DFT results

Task: estimate the PBEsol on r²SCAN geometries result for Bi in solid solution in ZrC (zirconium(IV) carbide) [Fm-3m] (rich limits set by the pure elements or spontaneous vacancies, ignoring other compounds) (remark: the same calculation in r2SCAN missed its lab check).
Answer: equilibrium E$_a$ for C-vacancy-assisted diffusion from the ground-state site, Zr-rich 3.34 eV and equilibrium activation energy for diffusion by the C vacancy mechanism, relative to its most stable site (C-rich limit) 4.99 eV